Computed values

When SrRuFeO6(11-20) surface (P312, #149) (d_slab = 5.0 Å) is calculated with PBEsol+SOC, the electron affinity is 5.39 eV.

When BeCuGaSe3(010) surface (Cm, #8) (d_slab = 7.7 Å) is calculated with PBEsol+U, the electron affinity is 3.71 eV.

We ran DFT-HSE06 on the (100) surface of RbCuO2 (C2/c) (15.9 Å film) and found that its electron affinity is 3.90 eV.

We ran DFT-r2SCAN on a 2D form of Hf2ZrS4Se2 (C2, #5) (thickness 1 layer) and found that its electron affinity is 5.09 eV.